| crystal | symmetry | functional | result |
|---|---|---|---|
| Ba3CoSb2O9 | P-3m1 | r²SCAN+U shifted to the HSE06 gap | refractive index at 589 nm (across c) 2.15; refractive index at 589 nm (along c) 2.17 |
| HfPN$_3$ | C2/c, No. 15 | r²SCAN shifted to the HSE06 gap | refractive index at 589 nm (at 26° from a) 2.42; refractive index at 589 nm (along b) 2.43; refractive index at 589 nm (at 41° from c) 2.57 |
| K4Er3TmTe8 | R-3m | r²SCAN+rVV10 shifted to the HSE06 gap | refractive index at 589 nm (across c) 2.87; refractive index at 589 nm (along c) 2.57 |
| Sr$_2$PbS$_3$ | Immm, No. 71 | r²SCAN shifted to the HSE06 gap with spin–orbit coupling | refractive index at 589 nm (along a) 2.67; refractive index at 589 nm (along b) 3.50; refractive index at 589 nm (along c) 2.65 |